Na7Sr8Mn8AgH48 in Cm; r2SCAN; volume: 11 Å³/atom
Pb2Bi2Te5 in P-3m1; r2SCAN+rVV10; calculated bandgap energy: 0.8 eV